Computed values

compound & space group & case & measured & method & remark & result \\
\hline
In3Sb2 & P-3m1 & (10-10)-oriented surface, d_slab = 8.5 Å & - & r²SCAN & - & E_surf 0.40 J/m2 \\
fcc Pd & - & substitutional Nb atom, sublattice concentration 1/27 & - & r²SCAN & - & cell parameter a 3.911 angstrom; mean distance between the dopant and its 12 nearest neighbours 2.734 angstrom; relative variation of the volume per atom 0.396 % \\
SrIrCoO6 & P312 & - & - & HSE & doubtful: it includes the strain energy of another functional's geometry & E_f -1.21 eV/atom \\
Mg2CdZnTe4 & I-42m & - & - & GGA-PBEsol & - & computed maximum bandgap in the neighbourhood of the Fermi energy 1.499 eV; computed HOMO-LUMO gap 1.499 eV \\
Sr2SnO4 & Cmce & (110) surface, 7.8 Å film & - & HSE & - & E_surf 1.09 J/m2 \\
Zr2Ti3Ni2 & C2/m & (110)-oriented surface, d_slab = 14.3 Å & - & r²SCAN & - & computed bandgap energy 0.00 eV \\
La2GeI2 & R-3m & Te dopant on an I site, 7.14% Te-doped & - & rev-vdW-DF2 & doubtful & net spin magnetisation per cell 0.206 μB; largest local magnetic moment (spin contribution) 0.011 μB \\
MgHfZrAg & P4mm & (110)-oriented surface, d_slab = 8.9 Å & - & mTASK & - & vacuum work function 3.19 eV \\
hexagonal InGaO3 & P63/mmc & Al substituting for Ga, 25% Al & undoped InGaO3 (β-Ga2O3 type, C2/m): band gap = 3.3 eV (approximate) & GGA-PBEsol & - & computed maximum bandgap in the neighbourhood of the Fermi energy 1.567 eV; computed HOMO-LUMO gap 1.567 eV \\
PdInPb & Ima2 & - & - & OFR2 & - & E_f -0.32 eV/atom \\
MnAl & Pm-3m & vanadium dopant on a Mn site, sublattice concentration 1/16 & - & DFT-LDA & - & DOS within ~0.4 eV of EF 1.153 states/eV per atom; spin polarization near the Fermi level -55.24 %; net spin magnetisation per cell 31.82 μB; largest local magnetic moment (spin contribution) 2.083 μB \\
CaMg2Rh & Pnma & (010) surface, 7.8 Å film & - & HSE & - & vacuum work function 3.17 eV \\
Hf6CuZn5 & C2/m & Au dopant on a Zn site (site 1 of 3), sublattice concentration 1/10 & - & optB88-vdW & doubtful: it includes the strain energy of another functional's geometry & substitutional energy -0.54 eV \\
SrLaAgSTe2 & Cmcm & (010) surface, 14.4 Å film & - & BEEF-vdW & - & E_vac − E_VBM 4.12 eV \\
ordered Cd0.5Hg0.5S & I-42d & - & - & optB88-vdW & doubtful: it includes the strain energy of another functional's geometry & E_f -0.49 eV/atom \\
YFeF6 & - & Co substituting for Fe in a sheet, 16.7% Co & - & HSE & - & E_vac − E_VBM 10.29 eV \\
FeIr3Ag2Rh10 & P4mm & intermediate defect pair & - & r²SCAN & doubtful & net spin magnetisation per cell 5.95 μB \\
PtPd3Te8 & C2/m & neutral antisite Pt on the Pd sublattice (site 2 of 2), supercell size: 36 atoms, reference: pure elements & - & HSE & doubtful: it includes the strain energy of another functional's geometry & formation enthalpy -0.31 eV \\
Mo3RuGe4 & R3 & - & - & EV93 & - & DOS within ~0.4 eV of EF 0.750 states/eV per atom \\
ordered GaTe0.5S0.5 & - & neutral antisite Ga on the S sublattice in a sheet, supercell size: 48 atoms, reference: pure elements & - & r²SCAN & doubtful & formation enthalpy 2.68 eV \\
VPdS2 & P-6m2 & (11-20)-oriented surface, d_slab = 4.6 Å & - & HSEsol & doubtful: it includes the strain energy of another functional's geometry & E_surf 1.24 J/m2 \\
NiAs-type MgTe & P6_3/mmc & P dopant on a Mg site, sublattice concentration 1/24 & - & LAK & doubtful: it includes the strain energy of another functional's geometry & substitutional energy 4.23 eV \\
HfNiSi3 & Cmmm & (010) surface, 10.1 Å film & - & HSE & - & vacuum work function 5.54 eV \\
RuNi3Si8 & Fmmm & - & - & revTPSS & - & DOS within ~0.4 eV of EF 0.225 states/eV per atom \\